diamond cubic elemental silicon [Fd-3m], substitutional gold dopant adjacent to vanadium at an interstitial site, charge +1, spin 1/2, about C2v symmetry, nucleus: Si with 4 Si at 2.33 to 2.42 Å and 1 V at 2.47 Å, 2.47 Å from the atom with the most spin, mean of 2 alike by DD-PBE0 on HSE06 geometries (remark: the ground state is unsure; may be spin-contaminated; rough, as it's sensitive to the k-mesh; the isotropic part lacks core polarization) => ²⁹Si isotropic hf coupling (Axx + Ayy + Azz)/3 32.1 MHz, ²⁹Si anisotropic HFCC A_aniso (A∥ = A_iso + 2A_aniso) 1.84 MHz